Computed values

With r2SCAN+D3(BJ), we obtain for 2H-SnS2 [P-3m1] a theoretical density of 4.397 g/cm^3, a mean nearest-neighbour distance of 2.569 Å, a cell length a of 3.659 Å, a cell parameter along the c axis of 5.955 Å and a Sn–neighbour distance averaged over the 6 closest atoms of 2.569 Å. As measured, SnS2 (P-3m1) has a density of 4.5 g/cm³ (288 to 298 K) and a = 3.639, c = 5.884 Å (CdI2 type).
Calculations on Hf2VMoGa2 [P-4m2] with r²SCAN yield a theoretical density of 10.49 g/cm^3, a mean nearest-neighbour distance of 2.671 Å, a V–neighbour distance averaged over the 8 closest atoms of 2.638 Å and a Mo–neighbour distance averaged over the 8 closest atoms of 2.638 Å.
Calculations on Hf3NbGa2N2 [P3m1] with r²SCAN yield a theoretical density of 10.97 g/cm^3, a mean nearest-neighbour distance of 2.375 Å, a cell length a of 3.180 Å, a cell parameter along the c axis of 13.76 Å and a ⟨d⟩ from the Hf site to its 3 NNs of 2.223 Å.
With HSE, we obtain for monoclinic strontium selenide SrSe2 [C2/c] a theoretical density of 4.616 g/cm^3, a mean nearest-neighbour distance of 2.655 Å, a cell length a of 9.586 Å, a unit-cell edge length b of 4.756 Å, a cell parameter along the c axis of 8.867 Å and a β angle of the conventional unit cell of 119.1 °.